Calculated properties

When IrMoO5 (Amm2) is calculated with SCAN, the calculated electronic band gap is 0.00 eV.
When Zr2Si (I4/mcm) is calculated with GGA-PBEsol, the unit-cell parameter a is 6.550 Å, the c-axis length is 5.262 Å, the volumetric mass density is 6.193 g/cm³, the mean nearest-neighbour distance is 2.742 Å and the closest atom–atom distance is 2.631 Å. In the lab, it shows a = 6.568 Å (CuAl2 type) and a density of 5.8 g/cm³.
When a (0001) film of Sb (≈15 Å thick, Sb → As substitution at the outermost Sb sites) is calculated with GGA-PBEsol (remark: doubtful), the E_vac − EF is 4.95 eV.
We ran GGA-PBEsol on NaLiTaNbO6 (R3) and found that its calculated electronic band gap is 4.18 eV.